Calculated properties

Nb2Au3 (space group Immm, No. 71) by r²SCAN -> density 14.84 g cm⁻³, average nearest-neighbor distance ⟨dNN⟩ 2.840 angstrom, a-axis length 2.925 angstrom, unit cell dimension b 4.141 angstrom, c lattice constant 14.35 angstrom, average nearest-neighbor distance at the 12-coordinate Au site 2.910 angstrom
CdHgSTe (space group Pmm2, No. 25), ε_biax = +0.8% in the (001) plane by Stillinger-Weber (force field) -> strain energy Es 0.695 meV per atom, average in-plane normal stress (+ tensile, − compressive) 0.477 GPa
Ta3NbV2N6 (space group P-6) by PET-OMAD-S (machine-learned potential) -> volume per atom 10.5 Å3/atom
NbMoPt6 (space group P-6m2, No. 187) by HSE -> polycrystalline longitudinal elastic wave velocity vl 4.873 km/s, transverse acoustic velocity vT in polycrystalline form 2.473 km/s, Debye temperature ΘD from the average sound velocity 332.7 K
Sc2Zr2FeRuCo2 (space group I4mm) by r²SCAN -> volume per atom 15.8 Å3/atom
Y3Ru2Au (space group P4/mmm, No. 123) by r²SCAN -> mean density of states in a window of roughly ±0.2 eV centred on EF 0.478 states/eV per atom, unscreened plasma energy averaged over polarisation directions 4.740 eV, Drude plasma energy ħω_p along the c axis 6.140 eV, out-of-plane (c-axis) ρλ product 8.371 10⁻¹⁶ Ω m²
BeSnPAs (space group Cc) by GGA-PBEsol (remark: doubtful) -> mean high-frequency relative permittivity 12.40, directionally averaged long-wavelength refractive index 3.522
TiNb2CN2 (space group Amm2) by HSE -> mean density of states in a window of roughly ±0.2 eV centred on EF 0.550 states/eV per atom